Within DFT-PBEsol, AuSiAs (R3m) (-3% [11-20] uniaxial strain) is found to have a strain energy E_s of 6.295 meV per atom and a uniaxial normal stress (compression negative) of -3.115 GPa.